Simulation summary

According to BEEF-vdW on rev-vdW-DF2 geometries, an ordered monolayer of the phosphonic acid C6H6F9O3P (R-PO(OH)2 → RPO3H* + ½ H2, R = 1H,1H,2H,2H-perfluorohexyl) on bare W(110) (remark: this kind of calculation missed its lab check) has a packing density with the lowest energy per molecule (out of 2.36, 2.83 and 3.54) of 3.54 molecules/nm².
At the rev-vdW-DF2 level, an ordered monolayer of the phosphonic acid C10H6F17O3P (R-PO(OH)2 → RPO3H* + H*, R = 1H,1H,2H,2H-perfluorodecyl, H* on a surface anion) on bare anatase TiO2(101) (remark: this kind of calculation missed its lab check) shows a packing density with the lowest energy per molecule (out of 2.07, 2.58 and 3.45) of 2.58 molecules/nm².
At the r2SCAN+rVV10 on rev-vdW-DF2 geometries level, an ordered monolayer of the thiol C10H5F17S (R-SH → RS* + H*, R = 1H,1H,2H,2H-perfluorodecyl, H* on a surface anion) on clean (001) surface of monoclinic HfO$_2$ (remark: this kind of calculation missed its lab check) shows a packing density with the lowest energy per molecule (out of 1.9, 2.53 and 3.79) of 1.90 molecules/nm².
At the rev-vdW-DF2 level, an ordered monolayer of the alkyne C14H26 (R-C≡CH → RCC* + ½ H2, R = dodecyl) on clean Cu(111) single-crystal surface (remark: this kind of calculation missed its lab check) shows a packing density with the lowest energy per molecule (out of 3.64, 4.55 and 5.21) of 3.64 molecules/nm².